DFT results

crystal  space group  method  result
K₂AgBi  #63  r2SCAN+rVV10  electron effective mass along b 0.21 m0; electron m* (∥ c) 0.21 m0; effective mass of electrons along the crystallographic a axis 0.36 m0
Y₃PdPt₂In₂Sn  #38  r2SCAN  calculated band gap E_g 0.0 eV
Ni₃GeS₄  #5  r2SCAN  shear modulus G 37.2 GPa; Young's modulus 97.0 GPa; ν 0.30; mass density 4.58 g cm⁻³; B 82.5 GPa; universal anisotropy factor A_U 0.72
TaBe  #63  r2SCAN  average Bader volume per Ta atom 17.1 Å³; average Bader volume per Be atom 6.7 Å³